PET-MAD-S 1.6 (machine-learned potential) gives a 2D form of ordered MoSeS0.5Te0.5 an energy of mixing from Mo2S3Te and Mo2Se3Te as such sheets of 7.007 meV/atom.